DFT results

We ran PBE0-D3(BJ)/SMD//B3LYP-D4 on the breaking of the B-F bond on acid hydrolysis of the [B(OH)2F-F]⁻ anion by H3O⁺ in water (dissociative reaction path, 1 M etchant, 3 added explicit waters) (remark: this method missed its lab check) and found that its Gibbs free energy of the reactant complex relative to the separated reactants at 25 °C is -6.1 kJ mol⁻¹, its Gibbs energy of the first transition state relative to the separated reactants (B-F breaks and H transfer, 25 °C) is 42.6 kJ/mol, its Gibbs energy of the reaction intermediate referenced to the infinitely separated reactants (after bond scission, with no group in its place, 25 °C) is 16.2 kJ mol⁻¹, its Gibbs energy at 25 °C of the second transition state, where the boron–oxygen bond forms, referenced to infinitely separated reactants is 43.4 kJ mol⁻¹ and its Gibbs energy ΔG of the post-reactive complex relative to the reactants at infinite separation (25 °C) is 16.7 kJ mol⁻¹.
We ran PBE0-D3(BJ)/SMD//B3LYP-D4 on Si(OH)2F-OSiH3 + NH4⁺/F⁻ (aqueous Si–O cleavage, SiO2 cluster model) (with 3 extra water molecules treated explicitly, 1 mol L⁻¹ preassembled etchant, via an associative pathway) (remark: this method missed its lab check) and found that its Gibbs free energy of the reactant complex relative to the separated reactants at 25 °C is -0.1 kJ mol⁻¹, its ΔG‡(TS1) vs. separated reactants (Si–F formation, 25 °C) is 29.0 kJ mol⁻¹, its ΔG of the adduct intermediate with respect to the separate reactants at 25 °C is 6.2 kJ mol⁻¹, its ΔG of TS2 vs. separated reactants (Si–O cleavage, 25 °C) is 60.4 kJ mol⁻¹ and its Gibbs energy ΔG of the post-reactive complex relative to the reactants at infinite separation (25 °C) is 13.1 kJ mol⁻¹.
We ran PBE0-D3(BJ)/SMD//B3LYP-D4 on the aqueous cleavage of the Ta-O bond of TaO(OH)2-OTaO(OH)2 (a cluster model of Ta2O5) by HF2⁻ (3 further explicit waters, etchant at 1 mol/L, a path on which the metal first binds the new group) (remark: this method missed its lab check; includes the metal's uptake of water; the metal may hold too few waters; forms with a further bridge, which can be much lower, were left out) and found that its Gibbs free energy of the reactant complex relative to the separated reactants at 25 °C is -30.6 kJ mol⁻¹, its Gibbs free energy difference ΔG at 25 °C of transition state 1 (Ta-F formation accompanied by H transfer) with respect to the sum of the isolated reactants is -15.4 kJ mol⁻¹, its relative Gibbs energy of intermediate 1 (bond intact, new group other than H2O on the metal center, 25 °C, separated reactants = 0) is -78.5 kJ mol⁻¹, its Gibbs free energy ΔG at 25 °C of the second transition state, in which the Ta–F bond forms and hydrogen is transferred, referenced to infinitely separated reactants is -62.5 kJ mol⁻¹, its Gibbs energy of the 2nd intermediate with respect to the infinitely separated reactants at 25 °C (bond retained, new group other than water coordinated to the metal) is -127.2 kJ mol⁻¹ and its Gibbs energy ΔG of transition state 3 (involving 2 hydrogen transfers) at 25 °C referenced to the reactants at infinite separation is -74.0 kJ mol⁻¹.
When cleavage of the Si–O bond in Si(CH3)2(OH)-OSiH3, a molecular model of low-k organosilicate glass, by the HF2⁻ ion in water (plus 3 explicit H2O, etchant conc. 1 M, proceeding associatively) is calculated with PBE0-D3(BJ)/SMD//B3LYP-D4 (remark: this method missed its lab check), the Gibbs free energy of the reactant complex relative to the separated reactants at 25 °C is 17.9 kJ mol⁻¹, the ΔG‡(TS1) vs. separated reactants (Si–F formation, 25 °C) is 74.8 kJ mol⁻¹, the ΔG of the adduct intermediate with respect to the separate reactants at 25 °C is 68.2 kJ mol⁻¹, the ΔG_TS2 (Si-O breaking + H transfer, T = 25 °C, relative to the free reactants) is 68.1 kJ mol⁻¹ and the Gibbs energy ΔG of the post-reactive complex relative to the reactants at infinite separation (25 °C) is 19.3 kJ mol⁻¹.
We ran r²SCAN-D4/SMD//B3LYP-D4 on Si-O bond breaking in silicon oxynitride (modeled by the cluster Si(NHSiH3)(OSiH3)(OH)-OSiH3) by H2O with assistance from H3PO4 in aqueous solution (plus 3 explicit H2O, etchant conc. 1 M, proceeding associatively) (remark: this method missed its lab check) and found that its Gibbs free energy of the reactant complex relative to the separated reactants at 25 °C is 26.8 kJ mol⁻¹, its ΔG‡(TS1) vs. separated reactants (Si–O formation, 25 °C) is 58.1 kJ mol⁻¹, its Gibbs free energy of the first intermediate (adduct) relative to the separated reactants at 25 °C is 46.2 kJ mol⁻¹, its Gibbs free energy of TS2 (2 H transfers) relative to the separated reactants at 25 °C is 40.9 kJ mol⁻¹, its Gibbs free energy of the second intermediate (adduct) relative to the separated reactants at 25 °C is 28.5 kJ mol⁻¹ and its Gibbs energy ΔG of transition state 3 (involving 2 hydrogen transfers) at 25 °C referenced to the reactants at infinite separation is 69.8 kJ mol⁻¹.
When silicon nitride Si-N scission by OH⁻ with N(CH3)4⁺ (aqueous, cluster model Si(NH2)3-NH2) (with 3 extra water molecules treated explicitly, 1 mol L⁻¹ preassembled etchant, via an associative pathway) is calculated with r²SCAN-D4/SMD//B3LYP-D4 (remark: this method missed its lab check), the Gibbs free energy of the reactant complex relative to the separated reactants at 25 °C is 20.8 kJ mol⁻¹, the ΔG‡(TS1) vs. separated reactants (Si–O formation, 25 °C) is 64.3 kJ mol⁻¹, the Gibbs free energy of the first intermediate (adduct) relative to the separated reactants at 25 °C is 39.2 kJ mol⁻¹, the Gibbs free energy of the second intermediate (adduct) relative to the separated reactants at 25 °C is 10.0 kJ mol⁻¹, the ΔG(TS3, Si–N cleavage) vs. separated reactants at 25 °C is 11.1 kJ mol⁻¹ and the Gibbs energy ΔG of the post-reactive complex relative to the reactants at infinite separation (25 °C) is -43.4 kJ mol⁻¹.
When the aqueous cleavage of the Si-O bond of Si(OH)2(O⁻)-OSiH3 (a cluster model of SiO2 in an alkali) by HF (plus 3 explicit H2O, etchant conc. 1 M, proceeding associatively) is calculated with PBE0-D3(BJ)/SMD//B3LYP-D4 (remark: this method missed its lab check), the Gibbs free energy of the reactant complex relative to the separated reactants at 25 °C is -49.6 kJ mol⁻¹, the ΔG‡(TS1) vs. separated reactants (Si–F formation, 25 °C) is -19.6 kJ mol⁻¹, the ΔG of the adduct intermediate with respect to the separate reactants at 25 °C is -31.1 kJ mol⁻¹, the ΔG of TS2 vs. separated reactants (Si–O cleavage, 25 °C) is -0.3 kJ mol⁻¹ and the Gibbs energy ΔG of the post-reactive complex relative to the reactants at infinite separation (25 °C) is -43.1 kJ mol⁻¹.
When H3PO4-promoted Si–O hydrolysis in water of Si(CH3)2(OH)-OSiH3 (a cluster model of low-k organosilicate glass) (plus 3 explicit H2O, etchant conc. 1 M, proceeding associatively) is calculated with ωB97M-V/SMD//B3LYP-D4 (remark: this method missed its lab check), the Gibbs free energy of the reactant complex relative to the separated reactants at 25 °C is 21.8 kJ mol⁻¹, the ΔG(separated reactants → TS1) for Si-O formation with 2 H transfers at 25 °C is 99.7 kJ mol⁻¹, the ΔG of the adduct intermediate with respect to the separate reactants at 25 °C is 92.4 kJ mol⁻¹, the ΔG_TS2 (Si-O breaking + H transfer, T = 25 °C, relative to the free reactants) is 92.8 kJ mol⁻¹ and the Gibbs energy ΔG of the post-reactive complex relative to the reactants at infinite separation (25 °C) is 24.8 kJ mol⁻¹.
When aqueous Si-N bond rupture in the Si(OSiH3)(NH2)2-NHSiH3 cluster model of Si oxynitride with H3PO4 as the etching species (plus 3 explicit H2O, etchant conc. 1 M, proceeding associatively) is calculated with r²SCAN-D4/SMD//B3LYP-D4 (remark: this method missed its lab check), the Gibbs free energy of the reactant complex relative to the separated reactants at 25 °C is -1.5 kJ mol⁻¹, the ΔG‡(TS1) vs. separated reactants (Si–O formation, 25 °C) is 5.2 kJ mol⁻¹, the Gibbs free energy of the first intermediate (adduct) relative to the separated reactants at 25 °C is -31.2 kJ mol⁻¹, the free energy of the hydrogen-transfer transition state TS2 with respect to the isolated reactants at 25 °C is -32.1 kJ mol⁻¹, the Gibbs free energy of the second intermediate (adduct) relative to the separated reactants at 25 °C is -60.2 kJ mol⁻¹ and the G_rel of the 3rd TS (Si-O bond-forming step, T = 25 °C, zero at separated reactants) is -36.5 kJ mol⁻¹.
When the aqueous cleavage of the Ge-O bond of GeH(GeH3)2-OH (a cluster model of germanium) by H2O2 (keeping its O-O bond) (plus 3 explicit H2O, etchant conc. 1 M, proceeding associatively) is calculated with ωB97M-V/C-PCM//B3LYP-D4 (remark: this method missed its lab check), the Gibbs free energy of the reactant complex relative to the separated reactants at 25 °C is 32.1 kJ mol⁻¹, the ΔG(separated reactants → TS1) for Ge-O formation with 2 H transfers at 25 °C is 106.7 kJ mol⁻¹, the ΔG of the adduct intermediate with respect to the separate reactants at 25 °C is 102.9 kJ mol⁻¹, the free energy at 25 °C of the transition state TS2 for Ge–O cleavage with 2-fold H transfer relative to the reactants at infinite separation is 102.8 kJ mol⁻¹ and the Gibbs energy ΔG of the post-reactive complex relative to the reactants at infinite separation (25 °C) is 23.0 kJ mol⁻¹.
When the aqueous cleavage of the Sn-O bond of Sn(OH)3-OZn(OH)(H2O)2 (a cluster model of an oxide of In, Ga, Zn or Sn, such as IGZO or ITO) by H2O2 (keeping its O-O bond) (3 further explicit waters, etchant at 1 mol/L, a path on which the metal first binds the new group) is calculated with ωB97M-V/SMD//B3LYP-D4 (remark: this method missed its lab check; includes the metal's uptake of water; the metal may hold too few waters; forms with a further bridge, which can be much lower, were left out), the Gibbs free energy of the reactant complex relative to the separated reactants at 25 °C is -86.6 kJ mol⁻¹, the Gibbs free energy difference ΔG at 25 °C of transition state 1 (Sn-O formation accompanied by H transfer) with respect to the sum of the isolated reactants is -56.6 kJ mol⁻¹, the relative Gibbs energy of intermediate 1 (bond intact, new group other than H2O on the metal center, 25 °C, separated reactants = 0) is -103.1 kJ mol⁻¹, the Gibbs free energy of TS2 (2 H transfers) relative to the separated reactants at 25 °C is -41.4 kJ mol⁻¹, the Gibbs energy of the 2nd intermediate with respect to the infinitely separated reactants at 25 °C (bond retained, new group other than water coordinated to the metal) is -49.5 kJ mol⁻¹ and the ΔG(TS3, Sn–O cleavage) vs. separated reactants at 25 °C is -43.1 kJ mol⁻¹.
When the aqueous cleavage of the Ge-H bond of Ge(SiH3)(OH)2-H (a cluster model of SiGe) by F⁻ (3 further explicit waters, etchant at 1 mol/L, associative path) is calculated with ωB97M-V/C-PCM//B3LYP-D4 (remark: this method missed its lab check), the Gibbs free energy of the reactant complex relative to the separated reactants at 25 °C is 19.0 kJ mol⁻¹, the ΔG‡(TS1) vs. separated reactants (Ge–F formation, 25 °C) is 37.2 kJ mol⁻¹, the Gibbs free energy of the first intermediate (adduct) relative to the separated reactants at 25 °C is 26.3 kJ mol⁻¹, the ΔG(IM2) relative to isolated reactants (bond cleaved, new group on central atom, T = 25 °C) is 122.2 kJ mol⁻¹ and the Gibbs energy ΔG of the post-reactive complex relative to the reactants at infinite separation (25 °C) is -7.7 kJ mol⁻¹.
We ran r²SCAN-D4/SMD//B3LYP-D4 on the aqueous cleavage of the Si-O bond of Si(OSi(OH)3)F2-OSi(OH)3 (a cluster model of SiO2) by H3PO4 (3 further explicit waters, etchant at 1 mol/L, associative path) (remark: this method missed its lab check) and found that its Gibbs free energy of the reactant complex relative to the separated reactants at 25 °C is 0.4 kJ mol⁻¹, its ΔG of the adduct intermediate with respect to the separate reactants at 25 °C is 11.9 kJ mol⁻¹, its free energy at 25 °C of the transition state TS2 for Si–O cleavage with 2-fold H transfer relative to the reactants at infinite separation is 35.4 kJ mol⁻¹ and its Gibbs energy ΔG of the post-reactive complex relative to the reactants at infinite separation (25 °C) is 19.8 kJ mol⁻¹.
We ran ωB97M-V/SMD//B3LYP-D4 on the aqueous cleavage of the Ge-Sn bond of GeH2(OH)-SnH3 (a cluster model of GeSn) by F⁻ (3 further explicit waters, etchant at 1 mol/L, direct path with no adduct) (remark: this method missed its lab check) and found that its Gibbs free energy of the reactant complex relative to the separated reactants at 25 °C is 27.2 kJ mol⁻¹, its ΔG‡ of the first step (concerted Ge–F formation and Ge–Sn cleavage) measured from the separated reactants at 25 °C is 103.4 kJ mol⁻¹, its relative Gibbs energy ΔG of the intermediate (bond cleaved, incoming group bound to the central atom, 25 °C, separated reactants as zero) is 86.9 kJ mol⁻¹, its Gibbs free energy ΔG at 25 °C of the second transition state, in which the Ge–O bond forms and hydrogen is transferred, referenced to infinitely separated reactants is 129.4 kJ mol⁻¹ and its Gibbs energy ΔG of the post-reactive complex relative to the reactants at infinite separation (25 °C) is 48.9 kJ mol⁻¹.
When the Si-O bond-breaking step in wet etching of low-k OSG (modeled by the Si(CH3)3-OH cluster) by aqueous F⁻ (plus 3 explicit H2O, etchant conc. 1 M, proceeding associatively) is calculated with PBE0-D3(BJ)/SMD//B3LYP-D4 (remark: this method missed its lab check), the Gibbs free energy of the reactant complex relative to the separated reactants at 25 °C is 25.0 kJ mol⁻¹, the ΔG‡(TS1) vs. separated reactants (Si–F formation, 25 °C) is 91.8 kJ mol⁻¹, the ΔG of the adduct intermediate with respect to the separate reactants at 25 °C is 76.3 kJ mol⁻¹, the ΔG of TS2 vs. separated reactants (Si–O cleavage, 25 °C) is 98.6 kJ mol⁻¹ and the Gibbs energy ΔG of the post-reactive complex relative to the reactants at infinite separation (25 °C) is 70.8 kJ mol⁻¹.
We ran ωB97M-V/C-PCM//B3LYP-D4 on the aqueous cleavage of the Si-C bond of Si(OH)3-CH=CH2 (a cluster model of a low-k film, as made or after a plasma) by HF2⁻ (plus 3 explicit H2O, etchant conc. 1 M, proceeding associatively) (remark: this method missed its lab check) and found that its Gibbs free energy of the reactant complex relative to the separated reactants at 25 °C is 6.2 kJ mol⁻¹, its ΔG‡(TS1) vs. separated reactants (Si–F formation, 25 °C) is 63.6 kJ mol⁻¹, its ΔG of the adduct intermediate with respect to the separate reactants at 25 °C is 34.1 kJ mol⁻¹, its Gibbs free energy change ΔG on going from the separated reactants to the second TS (Si–C scission and hydrogen transfer) at 25 °C is 127.4 kJ mol⁻¹ and its Gibbs energy ΔG of the post-reactive complex relative to the reactants at infinite separation (25 °C) is -91.9 kJ mol⁻¹.
When the aqueous cleavage of the Si-O bond of Si(SiH3)3-OH (a cluster model of silicon) by HF (3 further explicit waters, etchant at 1 mol/L, associative path) is calculated with r²SCAN-D4/SMD//B3LYP-D4 (remark: this method missed its lab check), the Gibbs free energy of the reactant complex relative to the separated reactants at 25 °C is 15.7 kJ mol⁻¹, the ΔG(separated reactants → TS1) for Si-F formation with 2 H transfers at 25 °C is 62.2 kJ mol⁻¹, the ΔG of the adduct intermediate with respect to the separate reactants at 25 °C is 60.9 kJ mol⁻¹ and the Gibbs energy ΔG of the post-reactive complex relative to the reactants at infinite separation (25 °C) is 13.4 kJ mol⁻¹.
We ran ωB97M-V/SMD//B3LYP-D4 on the aqueous cleavage of the Si-H bond of Si(GeH3)(OH)2-H (a cluster model of SiGe) by OH⁻ (3 further explicit waters, etchant at 1 mol/L, associative path) (remark: this method missed its lab check) and found that its Gibbs free energy of the reactant complex relative to the separated reactants at 25 °C is -10.7 kJ mol⁻¹, its ΔG‡(TS1) vs. separated reactants (Si–O formation, 25 °C) is 36.9 kJ mol⁻¹, its ΔG of the adduct intermediate with respect to the separate reactants at 25 °C is 2.2 kJ mol⁻¹, its relative Gibbs energy of TS2 (Si-H cleavage and H transfer, 25 °C, separated reactants = 0) is 35.0 kJ mol⁻¹ and its Gibbs energy ΔG of the post-reactive complex relative to the reactants at infinite separation (25 °C) is -100.4 kJ mol⁻¹.
When the wet-etch step in which aqueous OH⁻ breaks the Ge-Si bond of the SiGe cluster model Ge(SiH3)F2-SiH3 (plus 3 explicit H2O, etchant conc. 1 M, proceeding associatively) is calculated with ωB97M-V/SMD//B3LYP-D4 (remark: this method missed its lab check), the Gibbs free energy of the reactant complex relative to the separated reactants at 25 °C is 20.0 kJ mol⁻¹, the ΔG of the adduct intermediate with respect to the separate reactants at 25 °C is -45.2 kJ mol⁻¹, the ΔG_TS2 (Ge-Si breaking + H transfer, T = 25 °C, relative to the free reactants) is 74.4 kJ mol⁻¹ and the Gibbs energy ΔG of the post-reactive complex relative to the reactants at infinite separation (25 °C) is -81.7 kJ mol⁻¹.
When the aqueous GaCl2(H2O)-PH2 + HBr reaction (Ga–P cleavage, GaP cluster model) (extra explicit H2O: 3, etchant: 1 mol/L, preassociated, pathway: metal binds incoming ligand first) is calculated with LC-ωPBE-D3(BJ)/SMD//B3LYP-D4 (remark: this method missed its lab check; includes the metal's uptake of water; the metal may hold too few waters), the Gibbs free energy of the reactant complex relative to the separated reactants at 25 °C is 9.0 kJ mol⁻¹, the ΔG‡ of the first step (H transfer) measured from the separated reactants at 25 °C is 26.6 kJ mol⁻¹, the Gibbs energy of the first intermediate relative to the separated reactants (with the bond whole and no new group other than water on the metal, 25 °C) is -8.1 kJ/mol, the Gibbs energy at 25 °C of the second transition state, where the gallium–bromine bond forms, referenced to infinitely separated reactants is 5.0 kJ mol⁻¹, the Gibbs energy of the 2nd intermediate with respect to the infinitely separated reactants at 25 °C (bond retained, new group other than water coordinated to the metal) is -18.1 kJ mol⁻¹ and the Gibbs energy ΔG of the post-reactive complex relative to the reactants at infinite separation (25 °C) is -33.5 kJ mol⁻¹.
We ran LC-ωPBE-D3(BJ)/SMD//B3LYP-D4 on the aqueous cleavage of the Al-N bond of Al(OH)2(H2O)-NHAl(OH)2(H2O) (a cluster model of AlN) by acetic acid (3 further explicit waters, etchant at 1 mol/L, a path on which the metal first binds the new group) (remark: this method missed its lab check; includes the metal's uptake of water; the metal may hold too few waters; forms with a further bridge, which can be much lower, were left out) and found that its Gibbs free energy of the reactant complex relative to the separated reactants at 25 °C is -5.5 kJ mol⁻¹, its ΔG‡(TS1) vs. separated reactants (Al–O formation, 25 °C) is 13.9 kJ mol⁻¹, its Gibbs energy with respect to the infinitely separated reactants of the intermediate with the bond intact and a new group other than water coordinated to the metal at 25 °C is -17.8 kJ mol⁻¹, its ΔG_TS2 (Al-N breaking + H transfer, T = 25 °C, relative to the free reactants) is 38.0 kJ mol⁻¹ and its Gibbs energy ΔG of the post-reactive complex relative to the reactants at infinite separation (25 °C) is -41.6 kJ mol⁻¹.
We ran LC-ωPBE-D3(BJ)/SMD//B3LYP-D4 on the oxidation of the Si-Ge bond in the SiGe cluster model SiH2(OH)-Ge(GeH3)3 by aqueous peracetic acid (extra explicit H2O: 3, etchant: 1 mol/L, reaction type: multistep oxidation) (remark: this method missed its lab check) and found that its Gibbs free energy of the reactant complex relative to the separated reactants at 25 °C is 15.2 kJ mol⁻¹, its Gibbs free energy of the first intermediate (adduct) relative to the separated reactants at 25 °C is 63.4 kJ mol⁻¹, its Gibbs free energy of the second intermediate (adduct) relative to the separated reactants at 25 °C is 30.9 kJ mol⁻¹, its Gibbs energy of the third transition state relative to the separated reactants (Si-O forms, Ge-O forms, Si-Ge breaks and O-O breaks, 25 °C) is 93.3 kJ/mol and its Gibbs energy ΔG of the post-reactive complex relative to the reactants at infinite separation (25 °C) is -425.6 kJ mol⁻¹.
We ran LC-ωPBE-D3(BJ)/SMD//B3LYP-D4 on the aqueous cleavage of the Si-Si bond of SiH(OH)-SiH2 in the ring SiH(OH)(SiH2)3 (a cluster model of amorphous silicon) by F⁻ (plus 3 explicit H2O, etchant conc. 1 M, proceeding associatively) (remark: this method missed its lab check) and found that its Gibbs free energy of the reactant complex relative to the separated reactants at 25 °C is 22.4 kJ mol⁻¹, its ΔG‡(TS1) vs. separated reactants (Si–F formation, 25 °C) is 44.0 kJ mol⁻¹, its Gibbs free energy of the first intermediate (adduct) relative to the separated reactants at 25 °C is 33.3 kJ mol⁻¹, its ΔG(IM2) relative to isolated reactants (bond cleaved, new group on central atom, T = 25 °C) is 11.6 kJ mol⁻¹, its Gibbs free energy change at 25 °C from the isolated reactants to the third transition state (transfer of hydrogen) is 22.1 kJ mol⁻¹ and its Gibbs energy ΔG of the post-reactive complex relative to the reactants at infinite separation (25 °C) is -93.1 kJ mol⁻¹.
We ran ωB97M-V/SMD//B3LYP-D4 on the aqueous cleavage of the B-O bond of [B(OH)3-OSiH3]⁻ (a cluster model of borosilicate glass) by H3PO4 (dissociative reaction path, 1 M etchant, 3 added explicit waters) (remark: this method missed its lab check) and found that its Gibbs free energy of the reactant complex relative to the separated reactants at 25 °C is -12.3 kJ mol⁻¹, its Gibbs energy of the first transition state relative to the separated reactants (B-O breaks, 25 °C) is 4.9 kJ/mol, its Gibbs energy of the reaction intermediate referenced to the infinitely separated reactants (after bond scission, with no group in its place, 25 °C) is -34.8 kJ mol⁻¹, its Gibbs energy at 25 °C of the second transition state, where the boron–oxygen bond forms, referenced to infinitely separated reactants is 1.0 kJ mol⁻¹ and its Gibbs energy ΔG of the post-reactive complex relative to the reactants at infinite separation (25 °C) is -6.9 kJ mol⁻¹.
When the aqueous cleavage of the Si-O bond of Si(OH)-O at a corner of the cage Si4O6, whose other corners bear H (a cluster model of SiO2) by HF (plus 3 explicit H2O, etchant conc. 1 M, proceeding associatively) is calculated with ωB97M-V/SMD//B3LYP-D4 (remark: this method missed its lab check), the Gibbs free energy of the reactant complex relative to the separated reactants at 25 °C is 28.5 kJ mol⁻¹, the ΔG‡(TS1) vs. separated reactants (Si–F formation, 25 °C) is 43.7 kJ mol⁻¹, the ΔG of the adduct intermediate with respect to the separate reactants at 25 °C is 26.0 kJ mol⁻¹ and the Gibbs energy ΔG of the post-reactive complex relative to the reactants at infinite separation (25 °C) is -59.3 kJ mol⁻¹.
When the aqueous cleavage of the Ge-Ge bond of GeH2(GeH3)-GeH3 (a cluster model of germanium) by two HF (microsolvated by 3 additional H2O, c(preassociated etchant) = 1 mol/L, direct path without an adduct) is calculated with LC-ωPBE-D3(BJ)/SMD//B3LYP-D4 (remark: this method missed its lab check), the Gibbs free energy of the reactant complex relative to the separated reactants at 25 °C is 30.1 kJ mol⁻¹, the Gibbs free energy of the transition state (Ge–F formation, Ge–Ge cleavage and 5 H transfers) relative to the separated reactants at 25 °C is 175.0 kJ mol⁻¹ and the Gibbs energy ΔG of the post-reactive complex relative to the reactants at infinite separation (25 °C) is 39.9 kJ mol⁻¹.
We ran LC-ωPBE-D3(BJ)/SMD//B3LYP-D4 on the aqueous cleavage of the Ge-O bond of Ge(OH)F2-OGe(OH)3 (a cluster model of GeO2) by F⁻ (3 further explicit waters, etchant at 1 mol/L, associative path) (remark: this method missed its lab check) and found that its Gibbs free energy of the reactant complex relative to the separated reactants at 25 °C is 9.2 kJ mol⁻¹, its Gibbs free energy of the first intermediate (adduct) relative to the separated reactants at 25 °C is -30.2 kJ mol⁻¹, its Gibbs energy at 25 °C of the second transition state, where the germanium–oxygen bond forms, referenced to infinitely separated reactants is -18.2 kJ mol⁻¹, its Gibbs free energy of the second intermediate (adduct) relative to the separated reactants at 25 °C is -30.1 kJ mol⁻¹, its Gibbs energy ΔG of transition state 3 (involving 3 hydrogen transfers) at 25 °C referenced to the reactants at infinite separation is -7.4 kJ mol⁻¹ and its G_rel of the 3rd intermediate (adduct, T = 25 °C, zero at isolated reactants) is -17.7 kJ mol⁻¹.
When the aqueous cleavage of the Si-N bond of SiF2-NH in the ring SiF2NH(SiH2NH)2 (a cluster model of silicon nitride) by HF with H3O⁺ (3 further explicit waters, etchant at 1 mol/L, its parts already together, associative path) is calculated with ωB97M-V/C-PCM//B3LYP-D4 (remark: this method missed its lab check), the Gibbs free energy of the reactant complex relative to the separated reactants at 25 °C is 28.1 kJ mol⁻¹, the Gibbs free energy of the first intermediate (adduct) relative to the separated reactants at 25 °C is 8.2 kJ mol⁻¹, the Gibbs free energy of TS2 (2 H transfers) relative to the separated reactants at 25 °C is 21.2 kJ mol⁻¹, the Gibbs free energy of the second intermediate (adduct) relative to the separated reactants at 25 °C is -13.6 kJ mol⁻¹, the ΔG(TS3, Si–N cleavage) vs. separated reactants at 25 °C is -9.8 kJ mol⁻¹ and the Gibbs energy ΔG of the post-reactive complex relative to the reactants at infinite separation (25 °C) is -96.7 kJ mol⁻¹.
When the aqueous cleavage of the Si-H bond of Si(BH3⁻)(SiH3)(OH)-H (a cluster model of silicon with boron) by F⁻ (plus 3 explicit H2O, etchant conc. 1 M, proceeding associatively) is calculated with ωB97M-V/SMD//B3LYP-D4 (remark: this method missed its lab check; continuum solvation is poor at so high a charge), the Gibbs free energy of the reactant complex relative to the separated reactants at 25 °C is 25.0 kJ mol⁻¹, the ΔG‡(TS1) vs. separated reactants (Si–F formation, 25 °C) is 105.3 kJ mol⁻¹, the ΔG of the adduct intermediate with respect to the separate reactants at 25 °C is 91.3 kJ mol⁻¹, the ΔG‡ of TS2 measured from the separated reactants at 25 °C (Si–H scission and 2 H transfers) is 104.2 kJ mol⁻¹ and the Gibbs energy ΔG of the post-reactive complex relative to the reactants at infinite separation (25 °C) is -28.0 kJ mol⁻¹.
When the aqueous cleavage of the Zn-O bond of Zn(OH)(H2O)2-OGa(OH)2(H2O) (a cluster model of an oxide of In, Ga, Zn or Sn, such as IGZO or ITO) by water (3 further explicit waters, in pure water, hydrolysis) is calculated with ωB97M-V/SMD//B3LYP-D4 (remark: this method missed its lab check; includes the metal's uptake of water; the metal may hold too few waters; forms with a further bridge, which can be much lower, were left out), the Gibbs free energy of the reactant complex relative to the separated reactants at 25 °C is -4.5 kJ mol⁻¹, the relative Gibbs free energy of the Zn–O cleavage TS at 25 °C (separated reactants = 0) is 24.9 kJ mol⁻¹ and the Gibbs energy ΔG of the post-reactive complex relative to the reactants at infinite separation (25 °C) is 10.7 kJ mol⁻¹.
When the H3PO4-assisted Si(NHSiH3)2(NH2)-NH2 + H2O reaction (aqueous Si–N cleavage, silicon nitride cluster model) (plus 3 explicit H2O, etchant conc. 1 M, proceeding associatively) is calculated with LC-ωPBE-D3(BJ)/SMD//B3LYP-D4 (remark: this method missed its lab check), the Gibbs free energy of the reactant complex relative to the separated reactants at 25 °C is -7.6 kJ mol⁻¹, the ΔG‡(TS1) vs. separated reactants (Si–O formation, 25 °C) is 11.2 kJ mol⁻¹, the Gibbs free energy of the first intermediate (adduct) relative to the separated reactants at 25 °C is -37.2 kJ mol⁻¹, the Gibbs free energy of TS2 (2 H transfers) relative to the separated reactants at 25 °C is -24.6 kJ mol⁻¹, the Gibbs free energy of the second intermediate (adduct) relative to the separated reactants at 25 °C is -61.1 kJ mol⁻¹ and the G_rel of the 3rd TS (Si-O bond-forming step, T = 25 °C, zero at separated reactants) is -26.2 kJ mol⁻¹.
When the aqueous cleavage of the In-O bond of In(OH)2(H2O)-OSn(OH)3 (a cluster model of an oxide of In, Ga, Zn or Sn, such as IGZO or ITO) by HF2⁻ (3 additional explicit water molecules, 1 M etchant, pathway in which the metal first binds the incoming group) is calculated with ωB97M-V/C-PCM//B3LYP-D4 (remark: this method missed its lab check; includes the metal's uptake of water; the metal may hold too few waters; forms with a further bridge, which can be much lower, were left out), the Gibbs free energy of the reactant complex relative to the separated reactants at 25 °C is -73.2 kJ mol⁻¹, the ΔG‡(TS1) vs. separated reactants (In–F formation, 25 °C) is -62.1 kJ mol⁻¹, the relative Gibbs energy of intermediate 1 (bond intact, new group other than H2O on the metal center, 25 °C, separated reactants = 0) is -132.6 kJ mol⁻¹, the Gibbs energy at 25 °C of the second transition state, where the indium–fluorine bond forms, referenced to infinitely separated reactants is -95.3 kJ mol⁻¹, the Gibbs energy of the 2nd intermediate with respect to the infinitely separated reactants at 25 °C (bond retained, new group other than water coordinated to the metal) is -129.2 kJ mol⁻¹ and the Gibbs energy ΔG of the post-reactive complex relative to the reactants at infinite separation (25 °C) is -98.7 kJ mol⁻¹.